DFT results

At the r2SCAN on r2SCAN+rVV10 geometries level, a surface Mo atom (bonded to O and 10 Mo, and to F and Cl of the adsorbate; 1.1 Å below the adsorbate-free surface's top heavy atom; one of 2 alike) beside reacted ClF3 (split into Cl (on Mo) and 3 × F (on Mo)) on Mo(110), with half a layer of O in threefold hollows (2×1) (coverage 0.89 per nm²) (remark: other products may be lower) shows a Bader charge of Mo (ground state) of 0.64 e, a Bader charge of Mo (with the core hole, counting its charge) of 0.20 e and a range of the initial-state Mo 3d5/2 shifts over the like atoms (highest less lowest) of 0.07 eV.